Computed values

With WC, we obtain for ordered Cs0.5Li0.5TaO3 (space group Pmm2) a calculated band gap of 2.17 eV.
Calculations on MgCuP (space group F-43m) with GW (G0W0@r2SCAN) yield a calculated band gap of 1.20 eV.
With AM05, we obtain for Al2AuPdTa2 (space group C2/m) a calculated band gap of 0.00 eV.
With r2SCAN meta-GGA, we obtain for KBC (space group P63/mmc) a calculated band gap of 0.34 eV.
Calculations on AlBAs2 (space group R3m) (at 5 GPa) with PBE0 yield a calculated band gap of 1.82 eV.
Calculations on Ag2Au (space group I4/mmm) (biaxial ε∥ = +3%, (001) plane) with r2SCAN meta-GGA yield a calculated band gap of 0.00 eV.
With DFT (PBEsol), we obtain for Ti2Si (space group I4/mcm) a calculated band gap of 0.00 eV.
Calculations on IrAgCu2 (space group Pmm2) with HSE06 hybrid DFT yield a calculated band gap of 0.00 eV.